Task: estimate the r²SCAN shifted to the HSE06 gap result for Rb₂PuSi₃O₉ in #176.
Answer: n∞ 1.62, high-frequency relative permittivity 2.63, index of refraction at 589 nm 1.64, static electronic birefringence 0.042, refractive-index anisotropy at 589 nm 0.048 and V-number 53

Q: What does r2SCAN meta-GGA give for La₂IrCu in #11?
A: The reflectivity (450 nm) is 49 %, the reflectivity (550 nm) is 48 %, the reflectivity (633 nm) is 49 % and the reflectivity (650 nm) is 50 %.

Task: estimate the r²SCAN+rVV10 result for YCuTe₂ in #156.
Answer: Vzz at the Y nucleus -0.024 ×10²¹ V/m², asymmetry parameter η of the Y EFG tensor 0.00, Vzz at the Cu nucleus -0.77 ×10²¹ V/m², asymmetry parameter η of the Cu EFG tensor 0.00, Cu quadrupolar coupling magnitude 4.08 MHz and frequency of the uppermost Cu NQR line 2.04 MHz

Task: estimate the r2SCAN meta-GGA result for Ca₃Y₅ in #123.
Answer: interband contribution to ε2 at 0.5 eV 76, interband contribution to ε2 at 0.75 eV 39, interband contribution to ε2 at 1 eV 32, interband contribution to ε2 at 1.25 eV 26, interband contribution to ε2 at 1.5 eV 21 and interband contribution to ε2 at 2 eV 12

Q: What does r2SCAN meta-GGA give for Sc₄In₃Sn in #25?
A: The electronic density of states at the Fermi level N(EF) is 0.85 per eV per atom.

Q: What does r2SCAN meta-GGA give for LaMgRhSi₂ in #119?
A: The calculated band gap is 0.00 eV.

Q: What does r²SCAN+rVV10 give for K₄BiPu₃Se₈ in #166?
A: The dNN(Pu–Se) is 2.94 Å, the dNN(Bi–Se) is 2.96 Å and the dNN(K–Se) is 3.28 Å.

Q: What does r2SCAN meta-GGA give for Sr2AuF6 in Cmce?
A: The net magnetization is 0.00 Bohr magnetons per atom.